Calculated properties

* Li3CrF6 in Pna21: r²SCAN+U shifted to the HSE06 gap n (E ∥ a, λ = 589 nm) 1.46, refractive index n along [010] at λ = 589 nm 1.47, refractive index along the c axis at 589 nm 1.48